DFT (r2SCAN) predicts that Ge2Te3 [C2/m] has a cell volume per atom of 38.9 Å³ per atom.

DFT (r2SCAN) predicts that Er3Ni6Sn5 [Immm] has a cell volume per atom of 17.9 Å³ per atom.

r²SCAN with the gap of G0W0 from r²SCAN, with independent particles gives SnS2 (tin disulfide) [Fd-3m] (gap: G0W0, wavelength: 248, period: 100, width: 30, height: 150) a 248 nm refractive index (RI) of the film of 3.51 and a film extinction coefficient at 248 nm of 0.85.

r²SCAN+U gives the Li2NiO3(001) surface [C2/m] (spin-restricted) a surface formation energy of 1.27 J m-2.

r²SCAN, quasi-harmonic to first order predicts that Fe5GaGe2 [I4/mmm] has an α_V/3 at 300 K (r2SCAN) of 13.2 ×10⁻⁶ K⁻¹, a r2SCAN average linear TEC in the range 300–1000 K of 13.7 ×10⁻⁶ K⁻¹, a thermodynamic Gruneisen parameter γ_th at T = 300 K from the r2SCAN meta-GGA of 1.71 and an isochoric temperature derivative of pressure at 300 K from r2SCAN of 5.23 MPa/K.

hybrid DFT (HSE06) gives Y2GeP [Cmcm] a calculated density of 5.12 g/cm^3 and a formation energy with respect to competing phases of 10 meV per atom.

strained cells' stresses (r²SCAN) predicts that Cu2InGaTeS3 [P1] (temperature: 600, bands: hse06, carriers: holes, doping: 19) has an AMSET input longitudinal modulus of 107 GPa.

hybrid DFT (HSE06) gives Nd3GaO6 [Cmc21] (remark: 4f levels left out) a computed bandgap energy of 5.32 eV.

r²SCAN+rVV10 gives Sb3Te2Se2 [C2/m] an unscreened plasma frequency along a of 4.49 eV, an ω_p,b of 4.31 eV, a plasma frequency ω_p along c of 4.02 eV and a max. eigenvalue of the ω_p tensor of 5.48 eV.

DFT (r2SCAN) predicts that Ni3PtAl4 [P4/mmm] has a heat of formation of -0.75 eV atom⁻¹.

DFT (r2SCAN) predicts that Ir11Zn6B5 [Pmm2] has a shear elastic modulus of 94 GPa and a Young's modulus E of 250 GPa.

DFT (PBEsol) predicts that the MnP-type palladium monogermanide(101) surface has a surface formation energy of 1.30 J m-2.